crystal	symmetry	system	theory	remark	result
individual Os atom on the (111) surface of Cu	-	-	r²SCAN+rVV10	this method missed its lab check on barriers	adatom migration barrier for hopping in the most favorable direction 0.026 eV
α-quartz silicon dioxide	-	N-F pair (N_{O}–Fᵢ), net magnetization 0 μB (q = 0), 1 μB (q = -1)	HSE06 hybrid DFT	-	total mass-weighted distortion ΔQ (0/-1) 13.21 amu^½ Å; largest shift in atomic position between the relaxed 0 and -1 charge states 2.68 Å
dissociation of adsorbed Si₂H₆ into SiH₃SiH₂* and H* on Si-terminated NiSi₂(111) bearing 7.8 CO per nm²	-	supercell area of 1.15 nm²	rev-vdW-DF2	this method missed its lab check on clean surfaces' barriers; the layer has a lower arrangement that the search missed; the surface itself rearranges; counts from the reactant's rearranged layer; the top may be too high, as its layer is in a higher form than the reactant's; the layer is metastable; any barrier to entering the layer is left out; only an estimate, as no saddle converged	transition-state energy referenced to the vapour-phase reactant 0.11 eV
substitutional La on the Ru site in amorphous Ru₇₀Ta₃₀	-	averaged over sites	r2SCAN meta-GGA	not checked against measurements; a learned potential made the glass	substitution energy relative to bulk La and bulk Ru 1.97 eV
Si_C defect near the SiO₂/4H-SiC interface, polar-face model 3	-	in 4H-SiC, 5.8 Å from interface 2 on the C face (0001̄) facing SiO₂, bonded to 4 Si	TASK	one site in one model; the same calculation in HSE06 missed its lab check	thermodynamic charge-state transition energy (+1/0) measured from the valence band top of 4H-SiC 0.12 eV
hafnium orthosilicate (HfSiO₄)	No. 141	Al-N pair (Al_{Si}–N_{O}), charge +1, spin 1/2, about C1 symmetry, nucleus: Al with 3 O at 1.69 to 1.71 Å and 1 N at 1.94 Å, part of the defect, 1.94 Å from the atom with the most spin	r²SCAN on HSE06 geometries	this charge is never the stable one	²⁷Al quadrupolar coupling constant 12.8 MHz; net spin within the atom's Voronoi cell -0.001 electrons
Ta₅N₆	No. 193	interstitial Ca (Caᵢ) diffusion	RPBE on r²SCAN geometries	not checked against measurements; a lower path may be missing; may be a little too low, as the path may rely on the cell's periodic images	migration barrier E_m (∥ [001]) 7.53 eV; formation energy of the highest transition state for Ca migration, referenced to bulk Ca 8.08 eV
4H-SiC	P63mc	Re on Si's site, 4H polytype, charge +2, spin 1/2, on the quasi-cubic site of Si, about C1 symmetry, nucleus: Si with 4 C at 1.86 to 1.92 Å, 3.15 Å from the atom with the most spin, mean of 2 alike	r²SCAN on HSE06 geometries	the isotropic part lacks core polarization	Si-29 contact hyperfine constant -27.7 MHz; ²⁹Si anisotropic HFCC A_aniso (A∥ = A_iso + 2A_aniso) -2.74 MHz